formula & space group & case & theory & remark & longitudinal speed of sound in a polycrystal [km/s] & transverse speed of sound in a polycrystal [km/s] & elastic Debye temperature [K] \\
\hline
Cu2 In1 Zr1 & Fm$\bar{3}$m, #225 & at 8 GPa & PET-OMAD-S (machine-learned potential) & - & 5.065 & 2.529 & 342.1 \\
GdGeO & C2/m & - & r2SCAN meta-GGA & - & 5.049 & 2.956 & 370.3 \\
Al6 P1 Sb5 & Pmm2, #25 & - & DFT (PBEsol) & - & 4.953 & 2.772 & 304.2 \\
Ag1 Al1 Cu1 & Cc, #9 & - & DFT (PBEsol) & - & 4.847 & 2.246 & 311.0 \\
Fe3Ni2 & C2/m & - & r2SCAN meta-GGA & - & 5.646 & 2.658 & 396.5 \\
Mo1 Pd1 Ti1 Zr1 & F$\bar{4}$3m, #216 & - & EAM (force field) & - & 5.197 & 2.209 & 283.4 \\
La6 S2 Sb3 Se1 & C2/m, #12 & - & DFT (PBEsol) & - & 4.301 & 2.402 & 256.8 \\
Ag1 C1 Co3 & Pm$\bar{3}$m, #221 & - & r2SCAN meta-GGA & doubtful & 6.018 & 3.277 & 484.8 \\
Fe1 Mn2 Si1 & P4/mmm, #123 & - & DFT (PBEsol) & - & 7.483 & 4.066 & 614.3 \\
Au1 Cu2 Pd1 Pt1 & Cm, #8 & - & DFT (PBEsol) & - & 4.203 & 1.815 & 253.5 \\
Au1 Cu4 In1 & F$\bar{4}$3m, #216 & - & SevenNet-0 (machine-learned potential) & - & 3.740 & 1.449 & 201.0 \\
Al4P3N & P-43m & - & DFT-LDA & - & 8.386 & 4.752 & 612.3 \\
Li3 S4 Ta1 & P$\bar{4}$3m, #215 & - & PET-MAD-S 1.6 (machine-learned potential) & - & 2.522 & 1.083 & 120.1 \\
La3Y2LuSe3S3 & Cm & - & DFT (PBEsol) & - & 4.691 & 2.537 & 294.8 \\
Al1 Cd1 Ga1 Se3 Te1 & P1, #1 & - & DFT (PBEsol) & - & 3.438 & 1.935 & 213.8 \\
B1 Ga1 In2 P3 Sb1 & Amm2, #38 & - & DFT (PBEsol) & - & 5.114 & 2.877 & 340.2 \\
Ag1 Ca2 Sb1 & Fm$\bar{3}$m, #225 & - & DFT (PBEsol) & - & 4.060 & 2.352 & 263.2 \\
Co1 Cr1 Fe1 Sn1 & F$\bar{4}$3m, #216 & - & PET-OMat-S (machine-learned potential) & - & 4.699 & 2.090 & 291.2 \\
B1 Sc3 Sn1 & Pm$\bar{3}$m, #221 & - & DFT (PBEsol) & - & 6.432 & 4.029 & 490.6 \\
Ge1 Mg2 Sb4 Si1 & I$\bar{4}$, #82 & - & DFT-LDA & - & 4.080 & 2.084 & 223.4 \\
Au1 Mg1 Pd1 Zr1 & F$\bar{4}$3m, #216 & - & EAM (force field) & - & 4.274 & 1.762 & 222.7 \\
Pd1 Pt7 & Fm$\bar{3}$m, #225 & - & PET-OMat-S (machine-learned potential) & - & 3.871 & 1.461 & 197.7 \\
In3Al3GaSbAs6 & Cm & - & DFT (PBEsol) & - & 4.585 & 2.546 & 286.1 \\
K2Sn2Se5S & P1 & - & DFT (PBEsol) & - & 2.572 & 1.338 & 142.8 \\